DFT results

With PBEsol, we obtain for RhNi₃Cu₄ in I4/mmm, tetragonal an electronic DOS in a window of about ±0.2 eV centered on the Fermi energy of 1.401 states/eV per atom, a spin polarisation of the electronic states near the Fermi level of -44.94 %, a Voigt–Reuss–Hill shear modulus of 67.88 GPa, a Hill-averaged Young's modulus of 183.2 GPa, a C11 of 250.6 GPa and a C12 of 183.5 GPa.

With HSEsol, we obtain for CsCl-type RhIn in Pm-3m an electronic DOS in a window of about ±0.2 eV centered on the Fermi energy of 0.350 states/eV per atom and an average band velocity magnitude at EF of 7.609 10⁵ m/s.

Calculations on WAs₂ in C2/m, monoclinic ((100) plane strained biaxially by +1.2%) with PBEsol yield an electronic DOS in a window of about ±0.2 eV centered on the Fermi energy of 0.379 states/eV per atom, a strain energy of 4.041 meV per atom and a mean in-plane stress (negative in compression) of 3.285 GPa.

With BEEF-vdW, we obtain for CuSnSb₂ in I-42d, tetragonal (at 3 gigapascals) an electronic DOS in a window of about ±0.2 eV centered on the Fermi energy of 0.529 states/eV per atom.

With PBEsol+U+SOC, we obtain for CaPd5 in F-43m an electronic DOS in a window of about ±0.2 eV centered on the Fermi energy of 0.711 states/eV per atom.

Calculations on Ni₃Sn in P6₃/mmc, hexagonal (at 4 gigapascals) with PBEsol yield an electronic DOS in a window of about ±0.2 eV centered on the Fermi energy of 0.565 states/eV per atom.

Calculations on Sc₄Ag₂HgAl in R-3m, rhombohedral (in the Sc₄Ag₂ZnAl lattice) with HSE06 yield an electronic DOS in a window of about ±0.2 eV centered on the Fermi energy of 0.485 states/eV per atom, a Hill-averaged Poisson ratio of 0.324, a longitudinal acoustic velocity (polycrystalline average) of 4.759 km s⁻¹, a speed of sound (shear waves, polycrystal) of 2.427 km s⁻¹ and a Debye characteristic temperature from elastic data of 299.0 K.

Calculations on Sr₄Au₃Sn in Pmm2, orthorhombic with PBEsol yield an electronic DOS in a window of about ±0.2 eV centered on the Fermi energy of 0.666 states/eV per atom.

Calculations on Sc₂AuIn in P4/mmm, tetragonal with vdW-DF3-opt1 yield an electronic DOS in a window of about ±0.2 eV centered on the Fermi energy of 0.765 states/eV per atom and an average band velocity magnitude at EF of 3.427 10⁵ m/s.

Calculations on Cu₂SiTe₃ in Imm2, orthorhombic with MS-B86bl yield an electronic DOS in a window of about ±0.2 eV centered on the Fermi energy of 0.118 states/eV per atom.

Calculations on TiTaIrRu₅ in Pmm2, orthorhombic (in the TiTaIrCo₅ lattice) with HSE06 yield an electronic DOS in a window of about ±0.2 eV centered on the Fermi energy of 0.691 states/eV per atom.

Calculations on PaRu₂In in Fm-3m, cubic ((001) plane strained biaxially by +1.6%) with r²SCAN (remark: doubtful: the average over energy may be far from the value at the Fermi level itself, and can even change the other way) yield an electronic DOS in a window of about ±0.2 eV centered on the Fermi energy of 0.767 states/eV per atom and an average band velocity magnitude at EF of 1.653 10⁵ m/s.